DFT results

crystal	system	functional	remark	potential energy V (zero for the slab at rest with the projectile far away) [eV]
bare monoclinic HfO2(-111)	one impact of a neutral 5 eV F atom, incident along the normal, aimed at a point 0.1 Å from the highest Hf atom, on a line that passes 1.69 Å from O at the top and 0.10 Å from Hf 0.9 Å below the top, slab at 0 K, at the moment of the greatest force on the projectile	PBEsol on r2SCAN geometries	not checked against measurements; one trajectory, not a mean	3.62
rearranged form of amorphous SiO2 with F	one impact of a neutral 25 eV H atom, incident along the normal, aimed at a point 0.1 Å from the highest Si atom, on a line that passes 0.89 Å from F 0.8 Å above the top and 0.10 Å from Si 0.4 Å below the top, slab at 0 K, at the moment of the greatest force on the projectile	PBEsol on r2SCAN geometries	not checked against measurements; one trajectory, not a mean; a learned potential made the glass	18.47
MoS2 (monolayer)	one impact of a neutral 50 eV Ar atom, incident along the normal, aimed at a point 0.1 Å from the highest atom, which is S, on a line that passes 0.10 Å from S at the top and 1.73 Å from Mo 1.6 Å below the top, slab at 0 K, at the moment of the greatest force on the projectile	RPBE on r2SCAN geometries	not checked against measurements; one trajectory, not a mean	24.02
bare W(100)	one impact of a neutral 25 eV He atom, incident along the normal, on a line that passes 1.65 Å from W at the top and 1.80 Å from W at the top, slab at 0 K, at the moment of the greatest force on the projectile	PBEsol on r2SCAN geometries	not checked against measurements; one trajectory, not a mean	21.08
adsorbate-free Mo(110)	one impact of a neutral 15 eV Ar atom, at normal incidence, aiming point 0.1 Å from the highest Mo atom, line of incidence 0.10 Å from surface Mo and 1.47 Å from Mo at a depth of 2.1 Å, substrate at 0 K, when the force on the projectile peaks	PBEsol on r2SCAN geometries	not checked against measurements; one trajectory, not a mean	10.67
adsorbate-free Pt(111)	one impact of a neutral 14.3 eV Xe atom, projectile launched 45° from the normal, aimed to miss one top-layer platinum atom by 1.31 Å and another by 1.61 Å, 0 K substrate, taken when the projectile feels the strongest force	RPBE on r2SCAN geometries	not checked against measurements; one trajectory, not a mean	6.57
bare Cu(111)	one impact of a neutral 25 eV H atom, incident along the normal, aimed at a point 0.1 Å from the highest Cu atom, on a line that passes 0.10 Å from Cu at the top and 1.36 Å from Cu 2.1 Å below the top, slab at 0 K, at the moment of the greatest force on the projectile	RPBE on r2SCAN geometries	not checked against measurements; the pseudopotentials make the closest collision's repulsion too high; one trajectory, not a mean; leaves out the loss to the electrons, which may be larger	24.82
Cl/Si(100)-(2×1) (two Cl per dimer, one on each atom)	one impact of a neutral 25 eV Ar atom, incident along the normal, aimed at a point 0.1 Å from the highest Si atom, on a line that passes 0.75 Å from Cl 1.9 Å above the top and 0.10 Å from Si at the top, slab at 0 K, at the moment of the greatest force on the projectile	r2SCAN+rVV10 on r2SCAN geometries	not checked against measurements; one trajectory, not a mean	10.63
graphite (0001)	one impact of a neutral 36 eV Ar atom, incident along the normal, aimed at a point 0.1 Å from the highest C atom, on a line that passes 0.10 Å from C at the top and 1.36 Å from C at the top, slab at 0 K, at the moment of the greatest force on the projectile	r²SCAN	not checked against measurements; one trajectory, not a mean	18.37
structurally rearranged amorphous Si3N4 surface bearing NH2 and NH groups	one impact of a neutral 25 eV Ar atom, incident along the normal, aimed at a point 0.1 Å from the middle of the widest gap between the top atoms, on a line that passes 1.87 Å from H 2.1 Å below the top and 0.54 Å from N 3.1 Å below the top, slab at 0 K, at the moment of the greatest force on the projectile	r2SCAN+rVV10 on r2SCAN geometries	not checked against measurements; one trajectory, not a mean; a learned potential made the glass	9.12